reaction Ni(tmeda)(C2H5)Cl* → Ni(tmeda)Cl* + C2H5* on Al-terminated Ni2Al3(10-11), tmeda: tetramethylethylenediamine by r2SCAN+rVV10//rev-vdW-DF2 (remark: the same calculation in rev-vdW-DF2 missed its lab check; a bond is so stretched that an adsorbate may be little more than its pieces; a pose with a barely broken bond is lower) → activation barrier relative to the adsorbed reactant 0.37 eV
reaction Ru(C2H5)Cp(CO)2* → RuCp(CO)2* + C2H5* on Ru(10-15) precovered with 4.1 C2H5 per nm², 1.69 nm² of surface per periodic cell by optB88-vdW//rev-vdW-DF2 (remark: the same calculation in rev-vdW-DF2 missed its lab check on clean surfaces' barriers) → activation barrier relative to the adsorbed reactant 0.62 eV
reaction Zr(CH3CH(CH2)CH3)F3* → Zr(CH3C(CH2)CH3)F3* + H* on Al-terminated D023-ZrAl3(110) by rev-vdW-DF2 (remark: this method missed its lab check; the barrier may be too low, as DFT didn't follow the whole path) → activation barrier relative to the adsorbed reactant 0.39 eV
surface reaction CH3C(O)2CHC(O)O_ads → CH3C(O)2CC(O)O_ads + H_ads on single-crystal Rh(100) by optB88-vdW//rev-vdW-DF2 (remark: the same calculation in rev-vdW-DF2 missed its lab check) → activation barrier relative to the adsorbed reactant 0.99 eV